r2SCAN + a Boltzmann size-effect model run on LiPtGa2 in Fm-3m, (110) top surface, current along [1-10], single crystal with fully diffuse surfaces (remark: not checked against measurements; its bulk resistivity comes from a calculation that missed its lab check) finished: electrical resistivity as a 5 nm thin film at 295 K = 19.1 μΩ cm, electrical resistivity as a 10 nm thin film at 295 K = 15.0 μΩ cm, electrical resistivity as a 20 nm thin film at 295 K = 12.7 μΩ cm
r2SCAN run on Al,Y-codoped m-Hf0.5Zr0.5O2 (P21/c), 6.25% Al and 6.25% Y per cation site, compensating V_O on 3.12% of O sites, fully relaxed Hf14Zr14Al2Y2O62 supercell, one special quasi-random structure (remark: not checked against measurements) finished: shortest cell edge in the pseudocubic setting = 5.163 Å, second-longest pseudocubic lattice parameter = 5.186 Å, longest pseudocubic lattice parameter = 5.308 Å